Compound & System & Functional & Remark & Result \\
\hline
the gas-phase reaction AsMe2(OtBu) → AsMe2 + OtBu & - & ωB97M(2)//PBE0-D3(BJ) & not checked against measurements & bond dissociation enthalpy at 298 K 314.2 kJ mol⁻¹ \\
gas-phase reaction RuO → Ru + O & - & r2SCAN-D4//PBE0-D3(BJ) & not checked against measurements; spin-orbit coupling is treated only roughly & bond dissociation enthalpy at 298 K 504.1 kJ mol⁻¹ \\
gas-phase reaction InH3(NH2Me) → InH3 + MeNH2 & - & ωB97M-V//PBE0-D3(BJ) & this method missed its lab check & bond dissociation enthalpy at 298 K 82.9 kJ mol⁻¹; reaction Gibbs free energy at 298 K and 1 bar 44 kJ mol⁻¹; reaction Gibbs free energy at 500 K and 1 bar 17 kJ mol⁻¹; reaction Gibbs free energy at 700 K and 1 bar -10 kJ mol⁻¹ \\
the gas-phase reaction ZnH(CF3) → ZnH + CF3 & - & ωB97M-V//PBE0-D3(BJ) & this method missed its lab check & bond dissociation enthalpy at 298 K 313.6 kJ mol⁻¹; reaction Gibbs free energy at 298 K and 1 bar 268 kJ mol⁻¹; reaction Gibbs free energy at 500 K and 1 bar 236 kJ mol⁻¹; reaction Gibbs free energy at 700 K and 1 bar 206 kJ mol⁻¹ \\
gas-phase reaction AlBr3(PH3) → AlBr3 + PH3 & - & ωB97M-V//PBE0-D3(BJ) & this method missed its lab check & bond dissociation enthalpy at 298 K 71.8 kJ mol⁻¹; reaction Gibbs free energy at 298 K and 1 bar 30 kJ mol⁻¹; reaction Gibbs free energy at 500 K and 1 bar 0.0 kJ mol⁻¹; reaction Gibbs free energy at 700 K and 1 bar -30 kJ mol⁻¹ \\
gas-phase reaction TaCl2(NMe2)3 → TaCl2(NMe2)2 + NMe2 & - & ωB97M(2)//PBE0-D3(BJ) & not checked against measurements & bond dissociation enthalpy at 298 K 297.8 kJ mol⁻¹ \\
gas-phase reaction Mo(OMe)6 → Mo(OMe)5 + OMe & - & r2SCAN-D4//PBE0-D3(BJ) & not checked against measurements & bond dissociation enthalpy at 298 K 251.1 kJ mol⁻¹ \\
gas-phase reaction Sn(CF3)4 → Sn(CF3)3 + CF3 & - & PBE0-D3(BJ) & - & bond dissociation enthalpy at 298 K 238.9 kJ mol⁻¹; entropy of reaction at 298 K and 1 bar 194 J/(mol K) \\
gas-phase reaction Ir(MeCp)(cod) → Ir(MeCp) + cod & cod: 1,5-cyclooctadiene & PBE0-D3(BJ) & not checked against measurements & bond dissociation enthalpy at 298 K 502.6 kJ mol⁻¹; entropy of reaction at 298 K and 1 bar 231 J/(mol K) \\
gas-phase reaction Co(iPrCp)2 → Co(iPrCp) + iPrCp & - & PBE0-D3(BJ) & not checked against measurements; a ground state's spin is unsure & bond dissociation enthalpy at 298 K 351.3 kJ mol⁻¹; entropy of reaction at 298 K and 1 bar 232 J/(mol K) \\
gas-phase reaction B(vinyl)Cl2 → BCl2 + vinyl & - & ωB97M-V//PBE0-D3(BJ) & not checked against measurements & bond dissociation enthalpy at 298 K 493.4 kJ mol⁻¹; reaction Gibbs free energy at 298 K and 1 bar 440 kJ mol⁻¹; reaction Gibbs free energy at 500 K and 1 bar 404 kJ mol⁻¹; reaction Gibbs free energy at 700 K and 1 bar 368 kJ mol⁻¹ \\
the gas-phase reaction TaMeCl4 → TaMeCl3 + Cl & - & ωB97M(2)//PBE0-D3(BJ) & - & bond dissociation enthalpy at 298 K 374.9 kJ mol⁻¹ \\
gas-phase reaction BMe2(NHiPr) → BMe2 + NHiPr & - & CCSD(T)//PBE0-D3(BJ) & not checked against measurements & bond dissociation enthalpy at 298 K 549.4 kJ mol⁻¹ \\
the gas-phase reaction Si(CH2SiMe3)(OMe)3 → Si(OMe)3 + CH2SiMe3 & - & ωB97M(2)//PBE0-D3(BJ) & - & bond dissociation enthalpy at 298 K 417.3 kJ mol⁻¹ \\
gas-phase reaction BMe2(NHMe) → BMe2 + NHMe & - & ωB97M(2)//PBE0-D3(BJ) & not checked against measurements & bond dissociation enthalpy at 298 K 551.8 kJ mol⁻¹ \\
gas-phase reaction AlCl(OiPr)2 → Al(OiPr)2 + Cl & - & CCSD(T)//PBE0-D3(BJ) & not checked against measurements & bond dissociation enthalpy at 298 K 495.8 kJ mol⁻¹ \\
gas-phase reaction TiF3 → TiF2 + F & - & ωB97M-V//PBE0-D3(BJ) & - & bond dissociation enthalpy at 298 K 609.6 kJ mol⁻¹; reaction Gibbs free energy at 298 K and 1 bar 569 kJ mol⁻¹; reaction Gibbs free energy at 500 K and 1 bar 541 kJ mol⁻¹; reaction Gibbs free energy at 700 K and 1 bar 513 kJ mol⁻¹ \\
gas-phase reaction Pt(C5Me5)2 → Pt(C5Me5) + C5Me5 & - & PBE0-D3(BJ) & not checked against measurements & bond dissociation enthalpy at 298 K 323.0 kJ mol⁻¹; entropy of reaction at 298 K and 1 bar 248 J/(mol K) \\
gas-phase reaction ZrEtCl3 → ZrEtCl2 + Cl & - & ωB97M-V//PBE0-D3(BJ) & not checked against measurements & bond dissociation enthalpy at 298 K 492.1 kJ mol⁻¹; reaction Gibbs free energy at 298 K and 1 bar 454 kJ mol⁻¹; reaction Gibbs free energy at 500 K and 1 bar 427 kJ mol⁻¹; reaction Gibbs free energy at 700 K and 1 bar 400 kJ mol⁻¹ \\
gas-phase reaction Ti(OMe)3(OEt) → Ti(OMe)3 + OEt & - & PBE0-D3(BJ) & not checked against measurements & bond dissociation enthalpy at 298 K 372.1 kJ mol⁻¹; entropy of reaction at 298 K and 1 bar 217 J/(mol K) \\
gas-phase reaction Nb(NEtMe)5 → Nb(NEtMe)4 + NEtMe & - & ωB97M(2)//PBE0-D3(BJ) & not checked against measurements & bond dissociation enthalpy at 298 K 232.9 kJ mol⁻¹ \\
gas-phase reaction Ba(OiPr)2 → Ba(OiPr) + OiPr & - & ωB97M(2)//PBE0-D3(BJ) & not checked against measurements & bond dissociation enthalpy at 298 K 386.9 kJ mol⁻¹ \\
gas-phase reaction Ge(OMe)2 → Ge(OMe) + OMe & - & PBE0-D3(BJ) & not checked against measurements & bond dissociation enthalpy at 298 K 365.9 kJ mol⁻¹; entropy of reaction at 298 K and 1 bar 162 J/(mol K) \\
gas-phase reaction Ga(iPr)Cl2 → GaCl2 + iPr & - & r2SCAN-D4//PBE0-D3(BJ) & not checked against measurements & bond dissociation enthalpy at 298 K 253.3 kJ mol⁻¹ \\
the gas-phase reaction GaMe2(SiMe3) → GaMe2 + SiMe3 & - & ωB97M(2)//PBE0-D3(BJ) & not checked against measurements & bond dissociation enthalpy at 298 K 288.0 kJ mol⁻¹ \\
the gas-phase reaction CdH2 → CdH + H & - & ωB97M-V//PBE0-D3(BJ) & - & bond dissociation enthalpy at 298 K 308.3 kJ mol⁻¹; reaction Gibbs free energy at 298 K and 1 bar 273 kJ mol⁻¹; reaction Gibbs free energy at 500 K and 1 bar 249 kJ mol⁻¹; reaction Gibbs free energy at 700 K and 1 bar 224 kJ mol⁻¹ \\
gas-phase reaction Ge(CF3)Cl3 → Ge(CF3)Cl2 + Cl & - & r2SCAN-D4//PBE0-D3(BJ) & - & bond dissociation enthalpy at 298 K 371.3 kJ mol⁻¹ \\
gas-phase reaction Ru(CO)4(thf) → Ru(CO)3(thf) + CO & thf: tetrahydrofuran & CCSD(T)//PBE0-D3(BJ) & - & bond dissociation enthalpy at 298 K 94.5 kJ mol⁻¹ \\
gas-phase reaction HfCl3(NEtMe) → HfCl3 + NEtMe & - & CCSD(T)//PBE0-D3(BJ) & not checked against measurements & bond dissociation enthalpy at 298 K 412.0 kJ mol⁻¹ \\
the gas-phase reaction W(PF3)5 → W(PF3)4 + PF3 & - & CCSD(T)//PBE0-D3(BJ) & - & bond dissociation enthalpy at 298 K 185.2 kJ mol⁻¹ \\
gas-phase reaction AuCl(PMe3) → AuCl + PMe3 & - & ωB97M(2)//PBE0-D3(BJ) & this method missed its lab check & bond dissociation enthalpy at 298 K 298.4 kJ mol⁻¹ \\
the gas-phase reaction SnCl4(NH2Me) → SnCl4 + MeNH2 & - & r2SCAN-D4//PBE0-D3(BJ) & not checked against measurements & bond dissociation enthalpy at 298 K 81.8 kJ mol⁻¹ \\